Calculated properties

1. S/Mo(110) with 4.8 S atoms nm⁻² adsorbed on the originally clean surface, 0.84 nm² cell: r2SCAN+rVV10 (remark: from a provisional projection) initial mean ICOHP of intact Mo–Mo backbonds, surface Mo later bonded to 1 added S -2.27 eV, ICOHP_avg,after of retained Mo–Mo back bonds for surface Mo coordinated by 1 added S -2.12 eV
2. α-quartz silicon dioxide [P3_221, no. 154], H–Sn complex (H_i–Sn_Si), charge +1, C1 symmetry, local vibrational mode: the highest of 2, mainly a stretch of O-H: PBEsol at r2SCAN's lattice (remark: rough, as the stretch pulls hard on its neighbours) ν_harm 3020 cm^-1
3. electron-impact cracking of TeF6 gas to TeF5⁺ + F + 2e⁻: r2SCAN-D4//ωB97X-D3(BJ) (remark: not checked against measurements) minimum energy thermochemically required for the reaction at 0 K 14.94 eV
4. amorphous In-Ga oxide (In:Ga = 1:2), H atom (neighbours Ga at 1.55 Å (which has 4 O); nearest O at 2.35 and 2.65 Å) at interstitial H (charge -1; as H on metal; nearest metals Ga at 1.5 Å, Ga at 2.2 Å, Ga at 2.8 Å, Ga at 3.1 Å and Ga at 3.7 Å): HSE06 on r2SCAN geometries (remark: such values missed their lab check, which had only other elements; a learned potential made the glass; usually not the lowest form at this charge; includes a lasting rearrangement of the glass) ²H NMR quadrupolar coupling parameter C_Q 0.088 MHz, electric field gradient asymmetry parameter 0.07
5. wurtzite zinc(II) oxide, diffusion of the Na_Zn-V_Zn complex, path: the lowest for long-range travel within one plane, charge -3: DFT-HSE06 (remark: the pair may not be bound; a rival form or path lies close; not checked against measurements) lowest principal value of the elastic dipole difference, saddle point minus orientation-averaged ground state (positive = expansive) -10.0 eV, middle eigenvalue of ΔP = P_saddle − ⟨P_ground state⟩, with ⟨ ⟩ the average over orientations (positive for lattice expansion) -3.0 eV, maximum eigenvalue of the elastic dipole difference P_saddle − ⟨Pgs⟩, with ⟨ ⟩ the average over orientations (positive = expansive) 0.1 eV
6. clean GaAs(110), Cl atom (bonded to Ga of the surface) of reacted HCl (split into Cl (on Ga) and H (on As)), coverage 0.74 per nm²: PBEsol ΔSCF on r2SCAN+rVV10 geometries (remark: not checked against measurements; other products may be lower) chemical shift ΔEb of the chlorine 2p3/2 binding energy relative to chlorine bonded to hydrogen in HCl vapour -4.70 eV
7. NH2⁻ + SiF2 fragmentation channel in DEA to gaseous SiF2(NH2): B2GP-PLYP-D3(BJ)//ωB97X-D3(BJ) (remark: not checked against measurements) minimum energy thermochemically required for the reaction at 0 K 1.93 eV
8. orthorhombic titanium disilicide [Cmcm, no. 63], oxygen trapped by the silicon vacancy, the lowest of the inequivalent Si sites, O next to 1 Si and 2 Ti, including the vacancy's formation, O taken from H2O with release of H2, removed Si referred to the pure element: r2SCAN+rVV10 on rescaled r2SCAN geometries (remark: not checked against measurements) energy of solution ΔE_sol (ZPE not included) 1.32 eV, ZPE-corrected solution energy (ZPE from r2SCAN) 1.09 eV
9. m-hafnia, Ag interstitial, in its lowest form at each charge: DFT-HSE06 (remark: the supercell may bias an open shell's anisotropy; not checked against measurements) defect level E(+3/+2) − Ev, hydrostatic strain with ΔV/V₀ = -1.5% 1.082 eV, defect level E(+3/+2) − Ev, hydrostatic strain with ΔV/V₀ = +1.5% 1.118 eV, (+3/+2) charge transition level above the VBM at -2% biaxial strain in the (001) plane 1.064 eV, (+3/+2) charge transition level above the VBM at +2% biaxial strain in the (001) plane 1.176 eV, ε(+3/+2) − E_VBM under [100] uniaxial stress at -1% strain 1.090 eV, ε(+3/+2) − E_VBM under [100] uniaxial stress at +1% strain 1.095 eV
10. Ru(CH3C(O)CHC(CH2)O)(acac)2 adsorbed on Ru(10-15), acac: acetylacetonate: rev-vdW-DF2 minimum Ru(ads)-Ru(surf) bond distance 2.55 angstrom, smallest bond length between C of the adsorbate and Ru of the surface 2.18 angstrom, smallest bond length between O of the adsorbate and Ru of the surface 2.00 angstrom, maximum C-C bond length within the adsorbate 1.51 angstrom, maximum Ru-O bond length within the adsorbate 2.18 angstrom, maximum C-O bond length within the adsorbate 1.35 angstrom
11. gas-phase reaction SiPh(OMe)3 + NH3 → Si(NH2)(OMe)3 + C6H6: PBE0-D3(BJ) (remark: not checked against measurements; the barrier from the reactants' complex may be much higher) one-step enthalpic barrier at 298 K, measured from the isolated reactants 172.9 kJ mol⁻¹, entropy of the transition state relative to the separated reactants at 298 K and 1 bar, single step -170 J/(mol K)
12. zinc-blende SiGe [F-43m], Sb on Si's site next to interstitial H, an ordered alloy, net spin 0 μB at charge +2 and 1 μB at charge +1, in a metastable form at charge +1: DFT-r2SCAN (remark: one charge is never the lowest (negative U); the pair isn't bound at some charges; this method missed its lab check) trap level Et − Ev (2+/+) 0.30 eV, trap depth Ec − Et (2+/+) 0.48 eV
13. the reaction CHNH2* → NH2* + CH* on N-terminated ε-TaN(10-11): harmonic transition-state theory on rev-vdW-DF2 (remark: this method missed its lab check on barriers) decadic logarithm of the forward rate coefficient in s⁻¹ at 200 °C 9.4, decadic logarithm of the forward rate coefficient in s⁻¹ at 300 °C 10.1, decadic logarithm of the forward rate coefficient in s⁻¹ at 400 °C 10.6, base-10 logarithm of the per-site reverse rate constant in s⁻¹ at 300 °C and unit coverages -3.9
14. wurtzite Al0.67Sc0.33N with substitutional Be (8.33% of cations) and substitutional O (8.33% of anions), stress-free, one quasi-random Al28Sc16Be4N44O4 cell, uniform polarization reversal through the layered hexagonal structure: r2SCAN+rVV10 saddle-point volume per cation site 21.57 Å³, transition-state c/a ratio 1.292, calculated electronic band gap (at the transition state) 2.00 eV
15. a-Ga2O3, O atom (bonded to 3 Ga; to 4 Ga without the defect; 3.78 Å from the defect) at an O vacancy holding two H (charge 0; as two H on metals; the missing O was bonded to 3 Ga; nearest metals Ga at 1.8 Å, Ga at 1.8 Å, Ga at 2.5 Å, Ga at 3.1 Å and Ga at 3.5 Å): DFT-r2SCAN (remark: such values missed their lab check; a learned potential made the glass; the sign means little, as η is near 1) ¹⁷O C_Q -2.94 MHz, electric field gradient asymmetry parameter 0.93
16. clean TiN(100), reaction BuCCH → C6H10* (in which its C bonds to the surface's N; BuCCH = 1-hexyne), 1.16 nm² cell: r2SCAN+rVV10 (remark: this method missed its lab check on barriers) transition-state energy relative to the adsorbed state 0.94 eV, apparent barrier (transition state vs. separated reactants) -0.24 eV